Formula  Space group  Case  Method  Theoretical density [g/cm³]  Average nearest-neighbour interatomic distance [Å]  a-axis lattice constant [Å]  Cell length c [Å]
Mn2GeBr6  P-31m, #162  P-31m atomic arrangement with 33% mixed pairs  r²SCAN+rVV10  4.452  2.703  6.744  12.54